crystal, symmetry, theory, remark, formation energy [eV/atom]
Ir5Al7, P3m1, SevenNet-0 (machine-learned potential), -, -0.56
InSnSb, I4mm, RPA@r2SCAN, doubtful: it includes the strain energy of another functional's geometry, 0.10
ScZrBi, I4/mmm, revTPSS, doubtful: it includes the strain energy of another functional's geometry, -0.56
BaGa6, Cmcm, PET-OMAD-S (machine-learned potential), -, -0.29
Hg2Cu2S3Te, Cm, PBEsol, -, -0.13
Zr2TiGa3, P4/mmm, HSE06, -, -0.44
Ti4Ga3Al, Pmm2, r²SCAN, -, -0.48
Mo3Se4Te2, P3m1, r²SCAN, doubtful: it includes the strain energy of another functional's geometry, -0.56